First-principles data

* NaZn2InS4 [Cm]: GGA-PBEsol (remark: doubtful) orientationally averaged effective hole mass (harmonic average) 1.128 mₑ
* orthorhombic CuTa$_{2}$O$_{6}$ [Imm2]: N12 theoretical largest E$_{g}$ near the Fermi energy 1.753 eV, theoretical gap between the highest occupied and lowest unoccupied levels 0.331 eV; vs observed: CuTa2O6 (phase not stated): band gap 2.4 eV
* orthorhombic HfGeO$_{4}$ [P2$_{1}$2$_{1}$2], neutral Hf vacancy, vs. pure elements, 24 atoms/cell: SCAN (remark: doubtful: it includes the strain energy of another functional's geometry) E$_{form}$ 18.60 eV
* orthorhombic BaPdZn$_{2}$ [Cmcm]: GGA-PBEsol density of states within about 0.4 eV of the Fermi energy 0.474 states/eV per atom
* tetragonal Mg$_{2}$MnAu$_{9}$ [P4/mmm], neutral N interstitial, vs. pure elements, 24 atoms/cell: HSE (remark: doubtful: it includes the strain energy of another functional's geometry) E$_{form}$ 3.13 eV
* tetragonal Ir$_{2}$PtNiAl$_{4}$ [P4mm], Ir-site Co (8-fold site), substitution level 1/8: r2SCAN+rVV10 substitutional energy 1.03 eV
* tetragonal Sc$_{2}$AgGa$_{2}$ [P4/mbm], neutral Ga vacancy, vs. pure elements, 30 atoms/cell: HSE (remark: doubtful: it includes the strain energy of another functional's geometry) E$_{form}$ 1.78 eV
* orthorhombic Li$_{2}$O [Pnma], (010) surface, thickness t = 9.3 Å: r2SCAN+rVV10 ionization potential (IP) 4.10 eV
* triclinic In$_{3}$Ga$_{4}$Sb$_{7}$ [P1], neutral In vacancy (site 2 of 3), periodic cell with 28 atoms: r²SCAN average outward displacement of the defect's nearest neighbors -0.404 angstrom, maximum host-atom displacement Δr$_{max}$ 0.465 angstrom
* PtV$_{2}$Te$_{6}$, neutral Pt-on-vanadium antisite defect in a sheet, periodic cell with 27 atoms: HSE density of states within about 0.4 eV of the Fermi energy 0.167 states/eV per atom, near-E$_{F}$ spin polarization -7.48 %, largest atomic spin magnetic moment 1.950 μ_B
* tetragonal NbPd$_{9}$Ag$_{2}$ [P4/mmm], neutral Pd-on-Ag antisite defect, vs. pure elements, 24 atoms/cell: SevenNet-l3i5 (machine-learned potential) E$_{form}$ 0.15 eV
* BaPd2P4 [I4/mmm], (100) surface, 13.6 Å film: r2SCAN+rVV10 (remark: doubtful: it includes the strain energy of another functional's geometry) surface energy σ 0.74 J m-2
* monoclinic AgInZrTe$_{3}$ [P2$_{1}$/m]: GGA-PBEsol enthalpy of formation -0.51 eV atom⁻¹
* NaCl-type NpN, neutral N vacancy, 32-atom host supercell, N-rich regime: PBEsol+D4 E$_{form}$ 3.99 eV
* trigonal BiSeBr [P3m1], isolated sheet, 2L: sX-LDA (remark: doubtful) ionization potential (IP) 6.46 eV
* InGa2AlAs4 [I-42m], neutral Al vacancy, 32-atom cell, from the pure elements: HSE (remark: doubtful: it includes the strain energy of another functional's geometry) E$_{form}$ 4.58 eV